compound & space group & theory & remark & E_form [eV per atom] \\
\hline
tetragonal SrAu2Sn2 & P4/nmm, No. 129 & OFR2 & doubtful: it includes the strain energy of another functional's geometry & -0.57 \\